(dimethylamino)dimethyl(octyl)silane adsorbed on bare Cu(111) (1.48 nm² cell, gas at 10 Pa) was studied in transition-state theory on r2SCAN+rVV10 (remark: crowded by its periodic images), where its log10 of the equilibrium fractional coverage by the intact molecule, ignoring reactions (250 °C) equals 0.0.
Within r2SCAN+rVV10, w-Al0.83Sc0.17N:Ga with Ga at 8.33% of cation sites (stress-free, one quasi-random Al36Sc8Ga4N48 cell) (remark: the same calculation in HSE06 missed its lab check) is found to have a calculated band gap (counting any defect levels) of 4.26 eV.
Within CCSD(T)//ωB97X-D3(BJ), the gas-phase dissociation GeMe(CF3) → GeMe + CF3 (remark: not checked against measurements) is found to have a bond dissociation energy at 0 K of 2.83 eV.
zincblende ZnO with 16.7% Cd cation substitution (stress-free, one quasi-random Zn40Cd8O48 cell) was studied in r2SCAN+rVV10, where its effective coordination number of Zn equals 4.0, its mean bond length of Zn equals 1.970 Å, its effective coordination number of Cd equals 4.0, its mean bond length of Cd equals 2.171 Å, its effective coordination number of O equals 3.9 and its mean bond length of O equals 1.990 Å.
the aqueous equilibrium [Ir(NH3)5(H2O)]³⁺ + NH3 ⇌ [Ir(NH3)6]³⁺ + H2O was studied in LC-ωPBE-D3(BJ)/SMD//B3LYP-D4 with no outer waters (remark: the same calculation in ωB97M-V/SMD missed its lab check; the method's mean absolute error on like measurements is 8.8 log units), where its log10 of the binding constant at 25 °C equals 12.3.
Within HSE06 on r2SCAN geometries, an In atom (neighbours O at 2.07, 2.11, 2.14, 2.17 and 2.20 Å; nearest metal Zn at 3.06 Å; 2.31 Å from the defect) at an O vacancy (charge +2; the missing O was bonded to 2 In, 1 Ga and 1 Zn; nearest metals In at 2.3 Å, Zn at 2.4 Å, In at 2.5 Å, Ga at 2.8 Å and Zn at 3.3 Å) in am-InGaZnO4 (remark: such values missed their lab check, which had only other elements; a learned potential made the glass) is found to have a quadrupole coupling C_Q of ¹¹⁵In of 166 MHz and a field-gradient asymmetry η of 0.17.
gaseous PtBr2(CO)2 (name: dibromodicarbonylplatinum) was studied in ωB97X-D3(BJ), where its zero-point energy equals 0.515 eV, its lowest harmonic wavenumber equals 64 cm-1 and its highest harmonic wavenumber equals 2270 cm-1.
Be migration by the interstitial mechanism in bixbyite In2O3 in Ia-3 (path: the lowest for long-range travel, charge +2) was studied in HSE06 hybrid DFT (remark: a rival form or path lies close; not checked against measurements), where its lowest principal value of the saddle's elastic dipole less the ground state's orientation average (positive if it expands the crystal) equals -14.1 eV, its middle principal value of the saddle's elastic dipole less the ground state's orientation average (positive if it expands the crystal) equals -2.6 eV and its highest principal value of the saddle's elastic dipole less the ground state's orientation average (positive if it expands the crystal) equals 0.9 eV.